DFT results

At the r2SCAN+rVV10 level, a surface O atom (bonded to 3 Ru, and to Mo of the adsorbate; 0.3 Å above the adsorbate-free surface's top heavy atom) beside intact adsorbed MoO2Cl2 on O(2×2)/Ru(0001) surface with hcp-site O at 1/4 ML coverage (adsorbed at a surface density of 0.99 × 10¹⁴ per cm²) (remark: at best metastable, as a reacted form is lower) shows a distance from O to its nearest bonded Ru neighbour of 2.11 Å, a longest O–Ru bond length of 2.19 Å and an oxygen–molybdenum bond distance to the adsorbate of 2.01 Å.